Simulation summary

[r2SCAN] Hf2Rh3Cd (P4/mmm): formation energy from the elements = -0.83 eV/atom
[PBEsol] YSc4Zr (Amm2): density = 4.07 g/cm3, energy relative to competing phases = 24 meV atom⁻¹, N(E_F) = 1.67 per eV per atom
[HSE06] AgZnGaSe3 (Cm): lowest formation energy of an A_B + B_A antisite defect pair = 0.21 eV
[OFR2] CaAgZn (C2/m): formation energy from the elements = -0.29 eV/atom
[r2SCAN+rVV10] Li4MgAl (P3m1): total magnetic moment per atom = 0.00 μ_B/atom
[r2SCAN] (1 0 1)-oriented Ir2ZnSi surface (P4/mmm): γ_surf = 1.71 J/m^2
[r2SCAN] CuInSnSe4 (I-4), (100) surface: γ_surf = 0.40 J/m^2
[r2SCAN] (1 0 -1)-oriented Ca3Ga3N5 surface (P-1): VBM depth below vacuum = 3.50 eV